First-principles data

## monoclinic HfO2 in P21/c, C on O's site next to F on O's site, charge +2, spin 1/2, on the O site with 3 Hf at a mean 2.08 Å and the O site with 3 Hf at a mean 2.08 Å, about C1 symmetry, nucleus: Hf with 7 O at 2.03 to 2.23 Å, 3.14 Å from the atom with the most spin
DD-PBE0 on HSE06 geometries results
remark: the isotropic part lacks core polarization
isotropic ¹⁷⁷Hf hyperfine coupling a: 28.5 MHz
axial ¹⁷⁷Hf hyperfine coupling b (A∥ = a + 2b): 2.01 MHz